HgZnO$_2$ (Cmmm); r²SCAN; volume 15.3 Å³/atom
Mg$_2$CdZnO$_4$ (Pm); r²SCAN; volume 12.9 Å³/atom
Pd$_2$TeSe$_3$ (Pc), -1.5% biaxial strain in the (001) plane; rev-vdW-DF2; volume 21.2 Å³/atom
Hf$_2$Zr$_2$NbC$_3$N$_2$ (Imm2), -3% biaxial strain in the (100) plane; GGA-PBEsol; volume 11.3 Å³/atom